DFT results

DFT-PBEsol run on Cu2GaInO4 (P-3m1) (remark: doubtful) finished: direction-averaged optical dielectric constant = 5.723, static refractive index n(0) averaged over directions = 2.392
DFT-PBEsol run on Cs2CAs2 (I4/mmm) finished: direction-averaged optical dielectric constant = 3.337, strong-absorption onset (α = 10 μm⁻¹) = 1.778 eV, 589 nm reflectivity = 25.12 %, refractive index n (λ = 589 nm) = 2.833, imaginary part of the refractive index at 589 nm = 0.664, refractive index n (λ = 193 nm) = 1.176
DFT-PBEsol run on rock-salt NaCl (Fm-3m) finished: direction-averaged optical dielectric constant = 2.570, static refractive index n(0) averaged over directions = 1.603, double refraction (ne − no) = 0.000; vs experimental value: electronic permittivity 2.32 (squared refractive index extrapolated from visible to infinite wavelength), refractive index 1.544 (rocksalt, white light)
EV93 run on UBa2Na2O2S4 (P-1), under biaxial strain of +4.5% in the (001) plane finished: direction-averaged optical dielectric constant = 4.534, static refractive index n(0) averaged over directions = 2.129
DFT (r2SCAN) run on ordered Hg0.25Zn0.75S (P3m1), under biaxial strain of -1% in the (0001) plane (remark: doubtful) finished: direction-averaged optical dielectric constant = 6.152, static refractive index n(0) averaged over directions = 2.480
DFT-PBEsol run on LiAg2SbSe4 (P-42m) (remark: doubtful) finished: direction-averaged optical dielectric constant = 4.657, static refractive index n(0) averaged over directions = 2.158
DFT-PBEsol run on GaAl2As3 (P3m1) (remark: doubtful) finished: direction-averaged optical dielectric constant = 10.99, static refractive index n(0) averaged over directions = 3.315
DFT-PBEsol run on C3H9Br2ISe (C2/c) finished: direction-averaged optical dielectric constant = 3.287, static refractive index n(0) averaged over directions = 1.813
HLE16 run on ZrMgSi2O7 (C2) finished: direction-averaged optical dielectric constant = 2.982, static refractive index n(0) averaged over directions = 1.727
DFT-PBEsol run on ordered Cd0.75Zn0.25Se (P-43m) (remark: doubtful) finished: direction-averaged optical dielectric constant = 8.655, static refractive index n(0) averaged over directions = 2.942
DFT-PBEsol run on In2NaBr3 (C2/c), C2 ordering, 56% unlike pairs (remark: doubtful: it relaxed to a cell whose proportions differ from the given one's by over 8%) finished: direction-averaged optical dielectric constant = 5.622, static refractive index n(0) averaged over directions = 2.371
DFT (r2SCAN) run on CsKPdSi2 (P-6m2) (remark: doubtful) finished: direction-averaged optical dielectric constant = 7.937, static refractive index n(0) averaged over directions = 2.817
DFT-PBEsol run on CuAu-ordered InGaP2 (P-4m2), +2.4% biaxial strain in the (001) plane, other dimensions held (remark: doubtful) finished: direction-averaged optical dielectric constant = 12.53, static refractive index n(0) averaged over directions = 3.540
DFT-PBEsol run on Sb2InSe4Cl (C2/m) (remark: doubtful) finished: direction-averaged optical dielectric constant = 13.49, static refractive index n(0) averaged over directions = 3.673
DFT-PBEsol run on HfSiO4 (F-43m), -2.4% [110] uniaxial strain finished: direction-averaged optical dielectric constant = 2.258, static refractive index n(0) averaged over directions = 1.503; vs experimental value: unstrained HfSiO4 (phase not stated): electronic permittivity 3.8
DFT-PBEsol run on KLiSO4 (I-4) finished: direction-averaged optical dielectric constant = 2.115, static refractive index n(0) averaged over directions = 1.454, double refraction (ne − no) = -0.004; vs experimental value: KLiSO4 (II, P63): size of the birefringence 0.0006 (at 546.1 nm); KLiSO4 (P63): refractive index 1.4723 (at 589 nm, in the basal plane, 298 K)